| formula | space group | system | theory | volume [Å3/atom] |
|---|---|---|---|---|
| ordered Si0.5Sn0.5 | Pmma, orthorhombic | (001) in-plane biaxial strain of -0.8% | DFT-LDA | 25.4 |
| KInClBr | P4mm, tetragonal | - | vdW-DF-cx | 28.7 |